Simulation summary

a-InZnO (In:Zn = 1:1), Zn atom (bonded to 4 O; 3.65 Å from the defect) at an O vacancy holding one H (charge +1; as H on metal; the missing O was bonded to 1 In and 2 Zn; nearest metals Zn at 1.8 Å, In at 2.1 Å, Zn at 2.4 Å, Zn at 3.4 Å and Zn at 3.5 Å) by HSE06 on r2SCAN geometries (remark: such values missed their lab check; a learned potential made the glass; the structure isn't a minimum in HSE06) -> QCC C_Q for Zn-67 -27.4 MHz
a-GaZnO (Ga:Zn = 1:5), Zn atom (bonded to 4 O at 1.90 to 2.08 Å), undefected host, quenched structure no. 4 by r2SCAN meta-GGA (remark: such values missed their lab check; a learned potential made the glass) -> QCC C_Q for Zn-67 23.7 MHz, EFG asymmetry parameter η 0.48
a-InZnO (In:Zn = 1:2), Zn atom (bonded to 4 O at 1.91 to 2.03 Å), undefected host, quenched structure no. 5 by r2SCAN meta-GGA (remark: such values missed their lab check; a learned potential made the glass) -> QCC C_Q for Zn-67 -18.6 MHz, EFG asymmetry parameter η 0.56
amorphous Ga-Zn oxide (Ga:Zn = 1:2), Zn atom (neighbours O at 1.89, 1.95 and 2.09 Å; H at 1.61 Å; nearest metal Zn at 2.89 Å; 1.61 Å from the defect) at interstitial H (charge -1; as H on metal; nearest metals Zn at 1.6 Å, Zn at 1.6 Å, Ga at 3.0 Å, Zn at 3.5 Å and Zn at 3.6 Å) by r2SCAN meta-GGA (remark: such values missed their lab check; a learned potential made the glass; usually not the lowest form at this charge; includes a lasting rearrangement of the glass) -> QCC C_Q for Zn-67 23.0 MHz, EFG asymmetry parameter η 0.53